formula & symmetry & functional & magnetization M [μB/atom] \\
\hline
LiSc3O3N & Pm-3m, No. 221 & DFT (r2SCAN) & 0.00 \\
Bi(IO3)(SeO3) & P2_1/c, No. 14 & r²SCAN+rVV10 & 0.00 \\
Zr3W2N8 & Cmce, No. 64 & DFT (r2SCAN) & 0.00 \\
Ni5Si3 & P6_3/mcm, No. 193 & DFT (r2SCAN) & 0.00 \\
TaS2 & P21/m & rev-vdW-DF2 & 0.00 \\
Mg5In2Ga & I4/mcm, No. 140 & DFT (LDA) & 0.00 \\
AgCd3 & Pm-3m, No. 221 & DFT (r2SCAN) & 0.00 \\
orthorhombic SnS & Pnma, No. 62 & DFT (r2SCAN) & 0.00 \\
KNbTe2 & P-6m2 & r²SCAN+rVV10 & 0.00 \\
CoAl(BO3)2 & P2_1/c, No. 14 & DFT (r2SCAN) & 0.00 \\
CaCo4 & I4/mmm, No. 139 & DFT (r2SCAN) & 1.34 \\
fluorite-type HgF2 & - & DFT (r2SCAN) & 0.00 \\
PbSiF6 & P-1 & r²SCAN+rVV10 & 0.00 \\
Sr2PaP3 & Fddd, No. 70 & r²SCAN+rVV10 & 0.00 \\
Ra2Sr4Ge3N4 & Ccce, No. 68 & DFT (r2SCAN) & 0.00 \\
Ta2GeSiAs2 & P-4m2, No. 115 & DFT (r2SCAN) & 0.00 \\
YVGe3 & P6_3/mmc, No. 194 & DFT (r2SCAN) & 0.00 \\
Sr2MgWO6 & I4/m & r²SCAN+U & 0.00 \\
GaPSe4 & P-42c, No. 112 & r²SCAN+rVV10 & 0.00 \\
Mg2Fe3GeSi2N8 & P1 & DFT (r2SCAN) & 0.25 \\
ordered GaSe0.75S0.25 & P6_3/mmc, No. 194 & r²SCAN+rVV10 & 0.00 \\
SiS2 & Pna2_1, No. 33 & DFT (r2SCAN) & 0.00 \\
WMo2Tc3Al & P4/mmm, No. 123 & DFT (PBEsol) & 0.00 \\
Bi2Pd3Se6 & I-43m & hybrid DFT (HSE06) & 0.00 \\
Y2AgSi3 & P-6m2, No. 187 & DFT (r2SCAN) & 0.00 \\
InSbSi2Te6 & R3 & r²SCAN+rVV10 & 0.00 \\
ordered Hf0.875Ti0.125O2 & P1, No. 1 & hybrid DFT (HSE06) & 0.00 \\
cinnabar-type HgSe & - & r²SCAN+D4 & 0.00 \\
Ti2NbWC4 & P63/mmc & DFT (r2SCAN) & 0.00 \\
MoON & Pc & DFT (r2SCAN) & 0.00 \\
Li2Ca3Sc4O8 & P-3m1 & DFT (r2SCAN) & 0.00 \\
Ba3Ga2Ge4 & P-62m, No. 189 & DFT (r2SCAN) & 0.00 \\